DFT results

Ba1 K4 Se2 Sn1 Te2 (Pm) | r2SCAN meta-GGA | ΔH$_{f}$ -1.20 eV/atom
AuCu5 (P-62m) | SCAN (remark: doubtful: it includes the strain energy of another functional's geometry) | ΔH$_{f}$ -0.02 eV/atom
hexagonal SrAuAs (#194) | AM05 (remark: doubtful: it includes the strain energy of another functional's geometry) | ΔH$_{f}$ -0.90 eV/atom
Hf2ZrS3Te3 (P3m1) | HSE06 hybrid DFT (remark: doubtful: it includes the strain energy of another functional's geometry) | ΔH$_{f}$ -1.35 eV/atom
hexagonal BaPd$_{2}$ (#191) | DFT-LDA | ΔH$_{f}$ -0.47 eV/atom
monoclinic Mg$_{2}$C$_{3}$ (#12) | RPA@r2SCAN | ΔH$_{f}$ 0.08 eV/atom [observed: Mg2C3 (Pnnm): formation enthalpy = 79.5 kJ/mol (298 K)]
trigonal Hf$_{2}$CN$_{4}$ (#164) | HSE06 hybrid DFT | ΔH$_{f}$ -1.17 eV/atom
cubic Si$_{3}$As$_{4}$ (#215) | TPSS | ΔH$_{f}$ -0.01 eV/atom
tetragonal YPdAlSi$_{2}$ (#119) | r2SCAN meta-GGA | ΔH$_{f}$ -0.76 eV/atom
NiCu3 (P4/mmm) | r2SCAN meta-GGA | ΔH$_{f}$ 0.03 eV/atom
HfSH2 (R3m) | DFT (PBEsol) | ΔH$_{f}$ -1.00 eV/atom
hexagonal Ta$_{4}$Ru$_{3}$ (#191) | PET-OMat-S (machine-learned potential) | ΔH$_{f}$ -0.16 eV/atom
rhombohedral B$_{12}$SiC (#160) | DFT-LDA (remark: doubtful: it includes the strain energy of another functional's geometry) | ΔH$_{f}$ 0.01 eV/atom
MgHfRuAu (F-43m) | BEEF-vdW | ΔH$_{f}$ -0.39 eV/atom
tetragonal AuFeI$_{4}$ (#82) | AM05 (remark: not the ground state) | ΔH$_{f}$ -0.25 eV/atom
tetragonal ordered KNa$_{0.5}$Li$_{0.5}$Te (#115) | r2SCAN meta-GGA | ΔH$_{f}$ -1.22 eV/atom